Computed values

Task: estimate the PBEsol result for the (100) surface of TaNbCN (space group Imm2) (7.5 Å film).
Answer: workfunction 3.90 eV

Q: What does PBE give for HfZr2TiO8 (space group C222)?
A: The lattice constant a is 5.601 Å, the b lattice parameter is 10.51 Å, the c is 5.607 Å, the ρ is 5.402 g/cm^3, the mean nearest-neighbour (NN) spacing is 2.024 Å and the mean bond length at the Zr site for 6-fold coordination is 2.101 Å.

As measured, AlN (P63mc) has an ionisation energy of 9.5 eV (air-exposed epitaxial film, unchanged after sputter and anneal, synchrotron ARUPS).
Q: What does HSE06 give for the (110) surface of AlN (space group F-43m) (6.2 Å film)?
A: The IP is 6.55 eV.

Q: What does PBE give for vanadium substituting for molybdenum in Li2ZrMoO6 (space group R3) (1 in 4)?
A: The theoretical widest gap in the density of states around EF is 3.006 eV and the theoretical HOMO-LUMO energy gap ΔEHL is 0.000 eV.

Q: What does rev-vdW-DF2 give for a sheet of GeIn2Te4 (space group R-3m) (1 layer) (remark: doubtful)?
A: The energy of cleavage is 0.33 J/m2.

Q: What does PBEsol give for Al6SbAs5(10-10) (space group P31m) (6.1 Å film)?
A: The theoretical min. direct gap is 1.047 eV.

Task: estimate the PBEsol result for CaAg(100) (space group Cmcm) (4.0 Å film).
Answer: D(E) averaged from about 0.2 eV below to about 0.2 eV above EF 0.447 states/eV per atom

Task: estimate the PBE+D3 result for GeSi2N4(010) (space group P2_1/m) (7.4 Å film).
Answer: theoretical min. direct gap 1.022 eV

Task: estimate the PBEsol result for oxygen substituting for nitrogen in MoN (space group P6_3/mmc) (6.25% O).
Answer: D(E) averaged from about 0.4 eV below to about 0.4 eV above EF 0.444 states/eV per atom

Q: What does rev-vdW-DF2 give for CsSrBr2Cl (space group Pm)?
A: The Debye temperature from elastic constants is 159.2 K.

Q: What does PBE give for a (110) film of InN (about 8 Å thick, with Al for the outermost In)?
A: The D(E) averaged from about 0.2 eV below to about 0.2 eV above EF is 0.238 states/eV per atom.

Q: What does SevenNet-l3i5 (machine-learned potential) give for AlB2P2As (space group P3m1) (remark: doubtful: it relaxed to a cell whose proportions differ from the given one's by over 8%)?
A: The bulk modulus B0 is 135 GPa.

Q: What does PBEsol give for NiFe(11-20) (space group R-3m) (3.7 Å film) (remark: doubtful)?
A: The D(E) averaged from about 0.2 eV below to about 0.2 eV above EF is 1.219 states/eV per atom.

Task: estimate the MS2 result for zinc blende SiGe.
Answer: atomic volume 21.4 Å^3/atom

Q: What does HSE03 give for a neutral arsenic-site vacancy (next to 4 Al) in GaAl4As5 (space group Imm2) (30-atom cell)?
A: The theoretical widest gap in the density of states around EF is 0.455 eV and the theoretical HOMO-LUMO energy gap ΔEHL is 0.000 eV.

Q: What does optB88-vdW give for an isolated sheet of WMoS4?
A: The IP is 5.84 eV.